TASK gives CdPb3Te4 in C2/m a harmonic average of the effective mass of holes over crystal directions of 0.224 m_e. PET-OMAD-S (machine-learned potential) predicts that Rh2Ti in Cmmm ((001) plane strained biaxially by +0.5%) has a lowest zone-centre optic mode frequency (negative when imaginary) of 107.2 1/cm. GGA-PBEsol predicts that ordered Cd0.75Zn0.25S0.25Te0.75 in P3m1 has an elastic stiffness c33 of 83.15 GPa, an elastic stiffness c44 of 13.39 GPa, a Hill-averaged Poisson ratio of 0.344, a polycrystalline P-wave velocity of 3.464 km/s, a transverse elastic wave velocity in the polycrystal of 1.690 km/s and a Debye temperature from elastic constants of 181.8 K. GGA-PBEsol predicts that AlBPSb in P3m1 ((0001) plane strained biaxially by +2%) has a V/N of 19.9 Å^3/atom. AM05 predicts that LiTlZrF6 in P312 has a calculated lowest direct bandgap of 5.678 eV. r²SCAN gives PdBaAsO6 in P312 a density ρ of 5.324 g/cm³, a mean nearest-neighbour distance of 1.944 angstrom, a cell parameter a of 5.058 angstrom, a c of 5.836 angstrom and a mean distance d_avg of the 6 nearest atoms from the As site of 1.836 angstrom. HSE gives Mo2TaSiC4 in P3m1 a mean density of states in a window of roughly ±0.2 eV centred on EF of 0.099 states/eV per atom. r²SCAN gives CuAl2BiSe2 in I-4m2 a density ρ of 5.405 g/cm³, a mean nearest-neighbour distance of 2.493 angstrom, a cell parameter a of 4.143 angstrom, a c of 17.34 angstrom and a mean distance d_avg of the 4 nearest atoms from the Bi site of 2.665 angstrom. GGA-PBEsol gives CrYF6 in R-3 an enthalpy of formation of -3.36 eV atom⁻¹. GGA-PBEsol predicts that AlZnMgCa in F-43m (pressurized to 3 GPa) has a mean density of states in a window of roughly ±0.2 eV centred on EF of 0.292 states/eV per atom and a mean carrier speed at the Fermi energy of 9.307 10⁵ m/s. GGA-PBEsol predicts that ordered Cs0.5K0.5CaP in P4mm has a lowest zone-centre optic mode frequency (negative when imaginary) of 49.91 1/cm, an average electronic part of the relative permittivity of 5.834 and a long-wavelength index of refraction (isotropic average) of 2.415. r²SCAN+SOC predicts that Co4NiNb in F-43m has a mean density of states in a window of roughly ±0.2 eV centred on EF of 1.212 states/eV per atom, a highest spin magnetic moment among all atomic sites of 1.617 μB and a maximum magnitude of the site-projected orbital moment of 0.068 μB. SOGGA11 gives Pt3TaSc2 in Immm a mean density of states in a window of roughly ±0.2 eV centred on EF of 0.490 states/eV per atom. HSE predicts that VHfS2Te2 in P-6m2 has a magnetic moment per atom of 0.17 Bohr magnetons per atom. MS1 predicts that TiNb2SiC4 in P3m1 (+0.8% [11-20] uniaxial strain) has a V/N of 13.0 Å^3/atom. GGA-PBEsol gives delta-Ni2Al3 (shear strain of +1.5% between the [0001] and [11-20] directions) a lowest zone-centre optic mode frequency (negative when imaginary) of 202.0 1/cm.